Calculated properties

According to r²SCAN on HSE06 geometries, La on Hf's site next to a vacancy of O in monoclinic HfO2 (P21/c) (charge +2, spin 1/2, on the O site with 3 Hf at a mean 2.08 Å, about C1 symmetry, nucleus: La with 8 O at 2.22 to 3.26 Å, part of the defect, 3.26 Å from the atom with the most spin) (remark: the isotropic part lacks core polarization) has a ¹³⁹La isotropic hyperfine coupling constant of -8.52 MHz and a b(¹³⁹La) (A∥ = a$_{iso}$ + 2b) of 1.24 MHz.
According to DFT-PBEsol, Pd$_{5}$In$_{3}$ (Pbam) (r²SCAN geometry, c < a < b setting) has a resistivity–mean free path product for transport along a, constant-λ approximation of 17.7 ×10⁻¹⁶ Ω m², a resistivity–mean free path product for transport along b, constant-λ approximation of 17.5 ×10⁻¹⁶ Ω m², a (ρ₀λ)_c, constant mean free path of 14.2 ×10⁻¹⁶ Ω m² and a resistivity scaling figure of merit ρλ (constant-λ approximation, from orientation-averaged σ) of 16.3 ×10⁻¹⁶ Ω m².
At the r²SCAN+rVV10 level, one Cu atom on a suspended 1H-MoS$_{2}$ monolayer having a single upper-face S vacancy, with 2% biaxial tensile strain (remark: this method missed its lab check) shows an E$_{b}$ at the lowest-energy site, relative to the free atom (positive = bound) of 3.48 eV, an energy at the penetration transition state, referenced to the free atom of 0.29 eV, a ΔE at the most stable site vs. bulk Cu of 0.66 eV, an energy at the through-sheet saddle point with respect to bulk copper of 4.43 eV, a relative energy of the deepest site (zero: adatom on pristine sheet) of -1.53 eV and an energy change from an adatom on the pristine sheet to the transition state for crossing the sheet of 2.24 eV.
At the rev-vdW-DF2//r²SCAN+rVV10 level, the reaction C3H7Cl2Si* + H* → C3H8 + Cl2Si* at a full inhibitor layer of trichloro(propyl)silane (bound by Si(nPr)Cl3 + H* → SiC3H7Cl2* + HCl; 2.7 per nm²) on amorphous Al$_{2}$O$_{3}$ surface bearing 7.2 OH groups per nm² (A = 1.11 nm² per cell) (remark: r2SCAN+rVV10 missed its lab check on layers' densities and losses; one patch of a glass that a learned potential made; the slab has a lower form) shows a reaction energy before product desorption of 2.15 eV, an energy change of reaction, with the gaseous product released from the surface of 2.14 eV and an E$_{des}$ of the gaseous product of -0.02 eV.
At the LC-ωPBE-D3(BJ)/SMD//B3LYP-D4 level, the breaking of the Si-N bond by F⁻(aq) in silicon nitride modeled as the cluster Si(NH$_{2}$)$_{3}$-N(SiH$_{3}$)$_{2}$ (3 additional explicit H₂O, etchant at 1 mol L⁻¹, associative reaction path) (remark: this method missed its lab check; the change with temperature is unreliable; ωB97M-V's Si-N barriers are far below those from measured etch rates) shows a log10 of the pseudo-first-order Eyring rate constant per bond in s⁻¹ at 80 °C and 1 mol/L etchant of -3.5.
According to r²SCAN on r²SCAN+rVV10 geometries, a C atom (in C6H18N3O3Zr; bonded to 3 H and N; one of 5 alike) of the adsorbed product of the step O-Zr(NMe2)3* + O3 → O-Zr(NMe2)2(NMeCH2-OOOH)* (earlier: Zr(NMe2)4 binds at O-H and loses NMe2 as HNMe2) on hydroxylated m-ZrO$_{2}$(-111) at a bridging OH coverage of 4.5 nm⁻² (surface coverage 0.75 nm⁻²) (remark: the product may have lower forms) has a Bader effective charge of carbon in the ground state of 0.41 e, a Bader charge of C with the core hole (hole charge included) of -0.74 e, an adsorbate's uptake of Bader electrons in response to core ionisation (overstates the charge transfer) of 0.19 and a full span of initial-state C 1s XPS shifts within the set of like atoms (highest − lowest) of 0.57 eV.
At the optB88-vdW//rev-vdW-DF2 level, the reaction CNH* → NH* + C* on Ni/Si-terminated NiSi(010) (axes b < a < c) (remark: the same calculation in rev-vdW-DF2 missed its lab check) shows a forward activation barrier from the adsorbed reactant of 1.11 eV.
According to r²SCAN with semicore states, a Zn atom (bonded to 4 O at 1.91 to 2.05 Å) in amorphous InGaZnO4 of low density (5.53 g/cm³) (defect-free, quenched sample 1) (remark: such values missed their lab check; a learned potential made the glass) has a ⁶⁷Zn quadrupolar coupling constant C_Q of 17.5 MHz.